We ran r2SCAN on r2SCAN+rVV10 geometries on a C atom (bonded to 3 F and C; C-F 1.31 to 1.43 Å, C-C 1.54 Å) of intact adsorbed hexafluoroacetylacetone (enol) on clean (001) face of HfO₂ in the monoclinic phase (θ = 0.95 nm⁻²) (remark: the surface is metastable, as it has a lower form; at best metastable, as a reacted form is lower; a bond of the surface opens) and found that its ground-state q_Bader(C) is 1.79 e.
When a C atom (in C8H21N2Sn; bonded to 3 H and C; one of 3 alike) of the adsorbed product of the step O-H* + Sn(tBu)(NMe2)3 → O-Sn(tBu)(NMe2)2* + HNMe2 on α-cristobalite SiO2(101) with 4.9 single silanols per nm² (coverage 0.61 per nm²) is calculated with r2SCAN on r2SCAN+rVV10 geometries (remark: the product may have lower forms), the ground-state q_Bader(C) is -0.05 e, the atoms-in-molecules (AIM) charge on C with the core vacancy present and its charge counted is -1.14 e, the Bader electron gain ΔN of the adsorbate in response to core ionization (overestimates the transferred charge) is 0.07 and the full span of initial-state C 1s XPS shifts within the set of like atoms (highest − lowest) is 0.33 eV.